When a neutral vacancy on the zinc sublattice in Cs4CdZnPb2 intermetallic [C2/m, no. 12] (32-atom cell) is calculated with r²SCAN+rVV10, the net spin moment of the cell is 0.000 μB and the largest spin moment on one atom is 0.000 μB.
We ran r²SCAN0 on arsenic substituting for sulfur (site 2 of 2) in ordered PbS0.75Te0.25 [Cmmm, no. 65] (1 in 12) (remark: doubtful) and found that its net spin moment of the cell is 0.000 μB and its largest spin moment on one atom is 0.000 μB.
We ran r²SCAN on indium substituting for zinc in ZnSiO3 ilmenite (1 in 8) (remark: doubtful) and found that its net spin moment of the cell is 0.481 μB and its largest spin moment on one atom is 0.091 μB.
When antimony substituting for germanium in MgSc2GeO6 [R3, no. 146] (14.3% Sb) is calculated with GGA-PBEsol, the net spin moment of the cell is 1 μB and the largest spin moment on one atom is 0.189 μB.